Simulation summary

We ran r²SCAN on CaSc2Ni9 in R-3m and found that its B0 is 151 GPa.
When Ca7SeBr12 in R-3 is calculated with r2SCAN+rVV10, the average volume per atom is 32.5 Å3/atom.